When PtPdCoNi intermetallic (space group Imma) is calculated with PBEsol+SOC, the net magnetic moment μ is 0.9 μB per atom. When Rh2CoAl4 intermetallic (space group R-3m) is calculated with HSE06 hybrid DFT (remark: without LO-TO splitting), the highest Γ-point phonon frequency is 356 cm^-1.